First-principles data

Crystal & Space group & Case & Functional & Remark & ΔE$_{sub}$ [eV] \\
\hline
Ti4Al2CN & P-3m1 & Sn substituting for Al, 1 in 8 & PBEsol & - & -0.3 \\
orthorhombic CsAl$_{3}$ & F222, #22 & $\mathrm{Pb_{Al}}$ center (4-fold site), site fraction 1/18 & r²SCAN & - & 0.0 \\
cubic metallic silver & Fm$\bar{3}$m, #225 & $\mathrm{Cu_{Ag}}$ center, site fraction 1/27 & r²SCAN+rVV10 & - & 0.4 \\
C15 ZrMo$_{2}$ & - & $\mathrm{Ni_{Mo}}$ center, site fraction 1/16 & PBE & doubtful: it includes the strain energy of another functional's geometry & 0.3 \\
BeLa3PS4 & P-43m & Ag incorporated on the Be sublattice, sublattice concentration 1/4 & PET-OMat-S (machine-learned potential) & - & 2.3 \\
cubic Hf$_{3}$NbN$_{4}$ & Pm$\bar{3}$m, #221 & $\mathrm{S_{N}}$ center (next to 6 Hf), site fraction 1/16 & SevenNet-0 (machine-learned potential) & - & 2.3 \\
rhombohedral Ti$_{7}$WC$_{4}$ & R3m, #160 & $\mathrm{B_{C}}$ center (next to 6 Ti), site fraction 1/8 & PET-MAD-S 1.6 (machine-learned potential) & - & 1.6 \\
tetragonal magnesium thioindate & I4$_{1}$/amd, #141 & $\mathrm{Ag_{Mg}}$ center, site fraction 1/4 & PBE & doubtful: it includes the strain energy of another functional's geometry & 3.3 \\
cubic ordered AgBr$_{0.75}$Cl$_{0.25}$ & Pm$\bar{3}$m, #221 & $\mathrm{Pb_{Ag}}$ center (next to 4 Br and 2 Cl), site fraction 1/16 & SevenNet-l3i5 (machine-learned potential) & - & -0.8 \\
hexagonal Mo$_{3}$TlSe$_{3}$ & P6$_{3}$/m, #176 & $\mathrm{In_{Tl}}$ center, site fraction 1/4 & PBEsol & - & 0.3 \\
tetragonal Hf$_{2}$CuZnSi$_{4}$ & P$\bar{4}$m2, #115 & $\mathrm{Cd_{Zn}}$ center, site fraction 1/4 & MACE-MPA-0 (machine-learned potential) & - & 1.1 \\
tetragonal NiAl$_{2}$ & I4/mmm, #139 & $\mathrm{Zn_{Al}}$ center, site fraction 1/18 & TPSS & doubtful: it includes the strain energy of another functional's geometry & -0.1 \\
C14 CaMg$_{2}$ & - & $\mathrm{Zr_{Ca}}$ center, site fraction 1/12 & PBE & doubtful: it includes the strain energy of another functional's geometry & 1.3 \\
monoclinic ordered Sn$_{0.4}$Ge$_{0.6}$ & Cm, #8 & $\mathrm{As_{Ge}}$ center (site 6 of 6), site fraction 1/18 & PBEsol & - & 0.3 \\
monoclinic ordered SnS$_{0.75}$Se$_{0.5}$Te$_{0.75}$ & Pm, #6 & $\mathrm{Br_{Se}}$ center (site 1 of 2), site fraction 1/4 & PET-OMat-S (machine-learned potential) & doubtful: it includes the strain energy of another functional's geometry & -0.6 \\
trigonal elemental selenium & P3$_{1}$21, #152 & $\mathrm{Sb_{Se}}$ center, site fraction 1/27 & PBE & doubtful: it includes the strain energy of another functional's geometry & -0.1 \\
CrTaO4 & Cmmm & Ru substituting for Ta, 1 in 4 & PBE & doubtful & 5.5 \\
stishovite (silicon(IV) oxide) & P4$_{2}$/mnm, #136 & $\mathrm{N_{O}}$ center, site fraction 1/16 & PBE & doubtful: it includes the strain energy of another functional's geometry & 4.5 \\
germanium(IV) selenide & - & $\mathrm{In_{Ge}}$ center in a sheet, site fraction 1/12 & MACE-MPA-0 (machine-learned potential) & - & -0.5 \\
trigonal Hg$_{3}$Zn$_{3}$Se$_{3}$Te$_{2}$S & P31m, #157 & $\mathrm{Ga_{Zn}}$ center, site fraction 1/9 & optB88-vdW & doubtful: it includes the strain energy of another functional's geometry & 0.7 \\
Ge3Si3N8 & C2 & Ga substituting for Ge (site 1 of 2), 1 in 6 & PBE & - & 0.7 \\
trigonal ordered Sc$_{0.5}$Al$_{0.5}$N & P3m1, #156 & $\mathrm{O_{N}}$ center (site 2 of 6), site fraction 1/18 & MACE-MPA-0 (machine-learned potential) & - & -3.6 \\
monoclinic silver aluminum ditelluride & Pm, #6 & $\mathrm{Pt_{Ag}}$ center (site 2 of 4), site fraction 1/8 & PBE & doubtful: it includes the strain energy of another functional's geometry & -1.1 \\
Ga2Al2P3Sb & R3m & Te substituting for Sb, 1 in 4 & LDA & doubtful & -0.1 \\